| Crystal | Symmetry | Theory | Remark | Result | measured |
|---|---|---|---|---|---|
| ZnSb₂ | P2₁/c | r2SCAN+rVV10 shifted to the HSE06 gap | - | refractive index at long wavelengths 3.64; electronic permittivity 13.3; refractive index at 589 nm 4.30; birefringence at long wavelengths 0.239; birefringence at 589 nm 0.232; onset of direct absorption at 1 per μm 1.05 eV | - |
| Ba₂CaIn₂As₄ | C2/m | r2SCAN+rVV10 | - | electron mass (along b) 0.14 m_e; electron mass (at 25° from the normal to the ab plane) 0.32 m_e; electron mass (at 3° from [10−1]) 1.5 m_e | - |
| YSc3Rh2 | Pmc21 | DFT-r2SCAN | - | resistivity times mean free path along worst axis 32.2 ×10⁻¹⁶ Ω m² | - |
| Y₂SnS₄ | C2/m | r2SCAN+rVV10 | - | bulk modulus 53 GPa | - |
| Ba₂YZn₆ | P6/mmm | DFT-r2SCAN | - | states at the Fermi level 0.80 per eV per atom | - |
| Hf₄Ni₃Cu | Pmm2 | DFT-r2SCAN | - | permittivity at 633 nm (ε1) 0.15; permittivity at 633 nm (ε2) 17 | - |
| RbK₂IBr₄ | C2/c | r2SCAN+rVV10 | - | electrons per atom (filled shells, Rb 4p) 6.0; band centre from the valence band top (filled shells, Rb 4p) -9.77 eV; electrons per atom (filled shells, K 3p) 6.0; band centre from the valence band top (filled shells, K 3p) -12.52 eV; electrons per atom (filled shells, I 5p) 4.8; band centre from the valence band top (filled shells, I 5p) -1.67 eV | - |
| Ni₂ZrGe | P6₃/mmc | DFT-r2SCAN | - | log moment slope with log volume 4.22; hydrostatic bulk modulus 175 GPa | - |
| NaPt₂Se₃ | P6₃mc | DFT-r2SCAN | - | electrons per atom (filled shells, Pt 5d) 8.7; band centre from the valence band top (filled shells, Pt 5d) -2.64 eV; electrons per atom (filled shells, Se 4p) 4.4; band centre from the valence band top (filled shells, Se 4p) -3.04 eV | - |
| Ba3LaIr2O9 | C2/c | DFT-HSE06 | - | computed least direct gap 0.39 eV | - |
| Ta2Nb5Ir | I4/mmm | DFT-r2SCAN | - | plasma frequency 6.01 eV; rms Fermi velocity 6.15 ×10⁵ m/s; resistivity times mean free path 8.93 ×10⁻¹⁶ Ω m²; lowest plasma frequency 4.75 eV; highest plasma frequency 6.55 eV; resistivity times mean free path along best axis 7.51 ×10⁻¹⁶ Ω m² | - |
| Ce₂Rh₂Tl | P4/mbm | DFT-r2SCAN | - | plasma frequency 2.17 eV; rms Fermi velocity 1.76 ×10⁵ m/s; resistivity times mean free path 21.0 ×10⁻¹⁶ Ω m²; lowest plasma frequency 2.13 eV; highest plasma frequency 2.25 eV; resistivity times mean free path along best axis 20.8 ×10⁻¹⁶ Ω m² | - |
| Mg₅VI₁₂ | C2/m | r2SCAN+U+rVV10 | - | formation energy -1.15 eV/atom | - |
| CaYMg₁₇ | R3m | DFT-r2SCAN | metallic, and in good metals electrons carry most of the heat | bulk over shear modulus 1.40; longitudinal sound speed 6.21 km/s; transverse sound speed 3.76 km/s; mean sound speed 4.16 km/s; Debye temperature 427 K; minimum lattice thermal conductivity 0.91 W/(m K) | - |
| K₅PaS₅ | C2/m | r2SCAN + SOC | - | valence spin splitting 0.00 meV; valence spin splitting coefficient α 0.00 eV Å; conduction spin splitting 0.00 meV; conduction spin splitting coefficient α 0.00 eV Å | - |
| YScCu₂As₄ | P4mm | DFT-r2SCAN | - | bulk modulus 99 GPa | - |
| Ca2SnS4 | Ama2 | r2SCAN+rVV10 | - | energy above hull 79 meV/atom; cohesive energy 4.45 eV/atom; density 3.21 g/cm³; formation energy with spin-orbit coupling -1.563 eV/atom | Ca2SnS4 (orthorhombic, Pnma): density 2.9256 g/cm³ (calculated from X-ray cell) |
| Ti₆AuSb₂ | P6̄2m | DFT-r2SCAN | - | electrons per atom (filled shells, Ti 3d) 3.0; band centre from the Fermi level (filled shells, Ti 3d) -1.39 eV; electrons per atom (filled shells, Au 5d) 9.3; band centre from the Fermi level (filled shells, Au 5d) -5.98 eV; electrons per atom (filled shells, Sb 5s) 1.5; band centre from the Fermi level (filled shells, Sb 5s) -10.46 eV | - |
| Y₃CrB₇ | Cmcm | DFT-r2SCAN | - | resistivity times mean free path along worst axis 203 ×10⁻¹⁶ Ω m² | - |
| SrPdAu₄In | I4̄m2 | DFT-r2SCAN | - | electrons per atom (filled shells, Pd 4d) 9.4; band centre from the Fermi level (filled shells, Pd 4d) -2.57 eV; electrons per atom (filled shells, Au 5d) 9.8; band centre from the Fermi level (filled shells, Au 5d) -4.56 eV; electrons per atom (filled shells, In 5s) 1.3; band centre from the Fermi level (filled shells, In 5s) -6.05 eV | - |
| BaCaCoN₂ | C2/m | DFT-r2SCAN | - | electron mass (at 3° from a) 0.76 m_e; electron mass (along b) 1.5 m_e; electron mass (at 3° from the normal to the ab plane) 2.0 m_e | - |
| PuOs₂ | P6₃/mmc | DFT-r2SCAN | - | permittivity at 633 nm (ε1) -1.1; permittivity at 633 nm (ε2) 34 | - |
| YOsB₄ | Pbam | DFT-r2SCAN | - | computed band gap 0.00 eV | - |
| CaGa₆Al₂ | Immm | DFT-r2SCAN | - | wavelength (dip in reflectance) 720 nm; reflectance (dip in reflectance) 65 % | - |